DFT results

Cd2Mg2SSe3 (P3m1) by HSE06 => calculated minimum vertical band gap 2.249 eV
trigonal Ta4V2C3 (#156) by GGA-PBEsol => elastic stiffness c33 489.5 GPa, elastic stiffness c44 112.2 GPa, VRH Poisson's ratio 0.272, longitudinal wave speed cL in a polycrystal 5.913 km/s, isotropic aggregate VS 3.309 km/s, Debye temperature (elastic) 470.4 K
rhombohedral ordered Sc0.25In0.25Ga0.5N (#166), +1.2% biaxial strain in the (0001) plane by GGA-PBEsol => calculated band gap 1.2 eV
monoclinic AsBi3P2 (#8) by r2SCAN+D3(BJ)-ATM => formation energy per atom 0.1 eV per atom
2H-YCuO2 (P63/mmc), -1.6% uniaxial strain along [0001] by MS-B86bl => calculated minimum vertical band gap 2.855 eV
SrHfO3 (Cmcm), +3% biaxial strain in the (001) plane, other dimensions held by r²SCAN => strain-induced change in total energy 24.42 meV per atom, average in-plane normal stress (+ tensile, − compressive) 8.995 GPa
rhombohedral Pb3CdS2Se2 (#160), -4.5% uniaxial strain along [11-20] by r2SCANh+SOC => calculated band gap 0.8 eV
monoclinic HfWS2Se2 (#12) by rVV10 (remark: without LO-TO splitting) => maximum zone-center phonon frequency (no LO-TO splitting) 316 cm⁻¹
monoclinic ordered Cd0.25Hg0.75F2 (#6) by r²SCAN => low-frequency dielectric constant 14
orthorhombic ZrTa2C (#65), +2% biaxial strain in the (001) plane, other dimensions held by GGA-PBEsol => lowest ω_opt(Γ) (< 0 if imaginary) 110.5 cm⁻¹
cubic N2H8AtCl (#216), at 3 GPa by GGA-PBEsol (remark: without LO-TO splitting) => maximum zone-center phonon frequency (no LO-TO splitting) 3084 cm⁻¹
cubic Ni3AgN (#221), +3% biaxial strain in the (001) plane, other dimensions held by r2SCAN+rVV10 => magnetization M 0.3 μB per atom
tetragonal K2MgGeSe4 (#121), +3.6% biaxial strain in the (110) plane, other dimensions held by r²SCAN => strain-induced change in total energy 13.59 meV per atom, average in-plane normal stress (+ tensile, − compressive) 2.056 GPa
Fe2Ga2S5 (P-3m1), +2.4% uniaxial strain along [11-20] by PBEsol+DMFT (remark: not the ground state) => largest paramagnetic-state d-shell local moment at long times 3.775 μB, max. d-shell μ_inst 3.810 μB
rhombohedral Zn3Ga5 (#166) by GGA-PBEsol => formation energy per atom 0.0 eV per atom
Cs2HgPbCl6 (Fm-3m) by GGA-PBEsol => lowest ω_opt(Γ) (< 0 if imaginary) -35.97 cm⁻¹
tetragonal BaSr2PbSb2O (#107) by LDA => formation energy per atom -1.4 eV per atom
tetragonal FeAgO4 (#82) by r²SCAN => magnetization M 0.2 μB per atom
rhombohedral ordered ScSi0.5Ge0.5S3 (#146) by rVV10 (remark: without LO-TO splitting) => maximum zone-center phonon frequency (no LO-TO splitting) 483 cm⁻¹
monoclinic InAlS3 (#9) by r2SCAN+SOC => atomic volume 24 Å^3/atom
trigonal Zr6C2B (#162) by r2SCAN+SOC => N(E) within ~0.2 eV of EF 0.649 states/eV per atom
Ga5P4As (Imm2) by r²SCAN => mh* (harmonic average over directions) 0.246 mₑ, VRH shear modulus G 56.55 GPa, E_Hill 138.8 GPa, VRH Poisson's ratio 0.228, HV (empirical estimate) 8.538 GPa
Sn2GeSi7 (R3m) by HISS => calculated minimum vertical band gap 1.087 eV
trigonal GaAl5N3P3 (#156) by PET-OMat-S (machine-learned potential) => elastic stiffness c44 53.10 GPa, VRH Poisson's ratio 0.276, HV (empirical estimate) 8.817 GPa, longitudinal wave speed cL in a polycrystal 7.817 km/s, isotropic aggregate VS 4.351 km/s, Debye temperature (elastic) 581.9 K